Computed values

Within r²SCAN, Y on Al's site next to interstitial O in α-Al2O3 (R-3c) (charge 0, C1 symmetry, atom: the defect's O, with 1 O, 1 Al and 1 Y as neighbours) is found to have a largest principal self-force constant with all other atoms frozen of 44.8 eV/Å², a middle eigenvalue of the on-site force-constant matrix with all other atoms held fixed of 24.4 eV/Å² and a self-force constant along the softest principal axis with the rest of the lattice frozen of 8.85 eV/Å².